Calculated properties

α-Al2O3 [R-3c], Ca on Al's site next to Ge on Al's site, in its lowest form at each charge by r²SCAN (remark: not checked against measurements) => relaxation volume ΔV_rel of the 0 charge state 13.0 Å^3, strain derivative of the formation energy in charge state 0 under tensile biaxial strain in the (001) plane -412 meV/%, dE_f/dε (uniaxial stress ∥ [100], tensile ε > 0, q = 0) -145 meV/%
monoclinic HfO2, S–S complex (S_O–S_O), charge -1, spin 1/2, on the O site with 3 Hf at a mean 2.08 Å and the O site with 3 Hf at a mean 2.08 Å, about C1 symmetry, nucleus: O with 3 Hf at 2.00 to 2.13 Å, 3.28 Å from the atom with the most spin by HSE06 => smallest-magnitude principal value of the ¹⁷O hyperfine tensor -7.07 MHz, intermediate-magnitude principal value of the ¹⁷O hyperfine tensor -7.20 MHz, principal component of A(¹⁷O) with the largest absolute value -21.5 MHz, A_iso^core(¹⁷O) 3.22 MHz
HfSi2 [#63], isolated 1.18 nm thick (110) slab, 20 atomic layers, both faces Si-terminated and cut 0.38 Å above the next Si layer by r²SCAN => density of states at the Fermi level 0.274 states/(eV atom)
α-cristobalite SiO2(101) surface with 4.9 single silanol groups per nm², band of the symmetric C-H stretch of CH3 bonded to N (6 modes per cell) at the reacting site after the step Ge-O-H* + Hf(NMe2)4 → Ge-O-Hf(NMe2)3* + HNMe2 (earlier: GeCl4 binds at O-H and loses Cl as HCl, then H2O replaces the grafted group's Cl with OH, releasing HCl (three times)), 1.6 nm² cell by rev-vdW-DF2 (remark: such values missed their lab check in r2SCAN+rVV10; the product may have lower forms) => intensity-weighted band centre (harmonic) 2859 cm⁻¹